Calculated properties

An O atom (of a hydroxyl; neighbours In at 2.18 Å (which has 5 O), In at 2.20 Å (6 O); H at 0.970 Å; 0.97 Å from the defect) at interstitial H (charge +1; as a hydroxyl; nearest metals In at 2.6 Å, In at 2.6 Å, Ga at 2.8 Å, Zn at 3.4 Å and In at 3.5 Å) in a-InGaZnO4 at a low density of 4.75 g/cm³ (1 eV broadening, energies calibrated against the measured ZnO peak) was studied in r2SCAN with half a core hole (remark: not checked against measurements; a learned potential made the glass), where its O K-edge XAS peak cross-section (1st of 3 peaks) equals 1.16 Mb, its cross section at the 2nd of 3 maxima in the O K-edge NEXAFS equals 1.17 Mb and its O K-edge absorption cross section at the 3rd of 3 peaks equals 0.45 Mb.